Formula & Space group & System & Theory & Result \\
\hline
AlBaON & Pbca, No. 61 & (001) surface & r²SCAN+rVV10 & ionization energy 2.8 eV \\
ordered TaGe0.25Si1.75 & P3212, No. 153 & - & r²SCAN & shear modulus 153 GPa; Young's modulus 363 GPa \\
AgCs3 & P63/mcm, No. 193 & - & r²SCAN & bulk modulus 2 GPa \\
WO3 & C2, No. 5 & (20-1) surface & r²SCAN & surface energy 0.5 J/m2 \\
K2Hf3O6(O2) & P21/m & - & an optimally tuned hybrid (PBE-based, with a spin-orbit correction) & computed excess of the least direct gap over the band gap, by the optimally tuned hybrid 0.00 eV \\
ZnSc2B6 & Cmmm, No. 65 & - & r²SCAN & phonon-limited resistivity at 300 K along the best direction in r2SCAN, with any correction for spin-orbit coupling 7.74 μΩ cm \\
NOBF4 & P212121, No. 19 & - & HSE06 & computed band gap 5.1 eV \\
InYSe2 & R-3m, No. 166 & temperature: 600, bands: hse06, carriers: holes, doping: 19 & phonons at Γ and the response to a field (r²SCAN+rVV10) & static permittivity, as AMSET was given it 29.8; polar phonon's effective energy 19 meV \\
InBi2O6 & P42/mnm, No. 136 & - & r²SCAN & formation energy -1.2 eV/atom \\
P4S6 & F-43m, No. 216 & - & r²SCAN+rVV10 & net magnetic moment 0.0 μB/atom \\
Ga2GeO5 & P21/m, No. 11 & temperature: 300 & Boltzmann equation in PET-MAD, on a structure that the potential relaxed and DFT didn't & mean lattice thermal conductivity at 300 K by the Boltzmann equation in a learned potential 3.34 W/(m K); lattice thermal conductivity in its best direction at 300 K by the Boltzmann equation in a learned potential 5.80 W/(m K); lattice thermal conductivity in its worst direction at 300 K by the Boltzmann equation in a learned potential 1.88 W/(m K); ratio of the best direction's lattice thermal conductivity to the worst's at 300 K by the Boltzmann equation in a learned potential 3.08; mean lattice thermal conductivity with one isotope of each element at 300 K by the Boltzmann equation in a learned potential 3.35 W/(m K); mean width of the phonons, as a share of their frequency, at 300 K by the Boltzmann equation in a learned potential 6.14 % \\
NH4In4Br5 & P-4 & - & r²SCAN+rVV10 & net magnetic moment 0.0 μB/atom \\
RuP4 & P41212, No. 92 & temperature: 300 & Boltzmann equation in r²SCAN & mean lattice thermal conductivity at 300 K by the Boltzmann equation in r2SCAN 15.81 W/(m K); lattice thermal conductivity in its worst direction at 300 K by the Boltzmann equation in r2SCAN 15.14 W/(m K); ratio of the best direction's lattice thermal conductivity to the worst's at 300 K by the Boltzmann equation in r2SCAN 1.07; mean width of the phonons, as a share of their frequency, at 300 K by the Boltzmann equation in r2SCAN 0.45 %; share of the lattice thermal conductivity that is tunnelling between modes at 300 K by the Boltzmann equation in r2SCAN 1.41 % \\
Y12CaLi3O12N4 & Im-3m, No. 229 & - & r²SCAN & density 5.33 g/cm³; energy above competing phases 79 meV/atom; cohesive energy 6.27 eV/atom; states at Fermi level 0.14 per eV per atom \\
Ba2OSe & P3121, No. 152 & - & r²SCAN+rVV10 & volume 33 Å³/atom \\
Ag2Cs3 & C2/m, No. 12 & spin-orbit: if heavy & r²SCAN with the coupling to phonons & Sommerfeld coefficient γ in r2SCAN, with any correction for spin-orbit coupling 9.01 mJ/(mol K²) \\
KYCu2P2 & P-3m1 & - & r²SCAN+rVV10 & net magnetic moment 0.0 μB/atom \\
WIn2N4 & Fd-3m, No. 227 & - & r²SCAN+rVV10 & net magnetic moment 0.0 μB/atom \\
ordered Rb1.5K0.5LiFeF6 & Pn-3m, No. 224 & temperature: 800 & PET-OMat corrected by r²SCAN, by classical dynamics & mean linear thermal expansion from 300 K to 800 K in dynamics under a potential corrected by DFT 42.4 10⁻⁶/K \\
AlBiBa2S5 & Pnma, No. 62 & - & Meep, on r²SCAN with the gap of HSE06 & wire-grid extinction ratio at 248 nm 35.4 dB; wire-grid transmittance at 248 nm 43 % \\
NbHfGaO6 & I-4, No. 82 & - & r²SCAN & shear modulus 95 GPa; Young's modulus 248 GPa \\
Nb3CuO8 & P-1, No. 2 & temperature: 300 & r²SCAN & lattice thermal conductivity in its best direction at 300 K by the Boltzmann equation in r2SCAN 6.49 W/(m K); mean lattice thermal conductivity with one isotope of each element at 300 K by the Boltzmann equation in r2SCAN 4.61 W/(m K); share of the heat-carrying phonons' scattering that is by four-phonon collisions at 300 K by the Boltzmann equation in r2SCAN 13.3 %; free path beyond which half of the heat is carried at 300 K by the Boltzmann equation in r2SCAN 5.9 nm; lattice thermal conductivity along a at 300 K by the Boltzmann equation in r2SCAN 6.02 W/(m K); lattice thermal conductivity along b at 300 K by the Boltzmann equation in r2SCAN 6.08 W/(m K) \\
AlK6O3 & P-1, No. 2 & - & PBEsol & volume 38 Å³/atom \\
SiB4O8 & C2 & - & r²SCAN & formation energy -2.6 eV/atom \\